First-principles data

Sr3Rh2Bi4 in C2/m, No. 12 by r²SCAN+rVV10 => worst-axis resistivity scaling figure of merit ρ0 × λ 109 ×10⁻¹⁶ Ω m²